First-principles data

| Crystal | Space group | System | Functional | Electron affinity [eV] |
|---|---|---|---|---|
| Ga4BAs4Sb | R3m | (11-20) surface, 3.9 Å film | DFT-HSE06 | 3.59 |
| (100)-oriented perovskite CaSnO3 surface | - | 8.5 Å film | HISS+SOC | 3.91 |